Calculated properties

IrO(acac) adsorbed on Ir(100), acac: acetylacetonate
functional: rev-vdW-DF2
shortest adsorbate-surface Ir-Ir bond length: 2.54 Å
smallest bond length between C of the adsorbate and Ir of the surface: 2.17 Å
smallest bond length between O of the adsorbate and Ir of the surface: 1.97 Å
longest carbon-carbon bond length in the adsorbate: 1.52 Å
longest intra-adsorbate Ir-O bond length: 2.11 Å
longest intra-adsorbate C-O bond length: 1.41 Å